First-principles data

Hf$_{3}$Ru$_{2}$Cu (P4/mmm); SG4; volume: 16 Å³/atom
Sr3LaY3O9 (R3); GGA-PBEsol; volume: 16 Å³/atom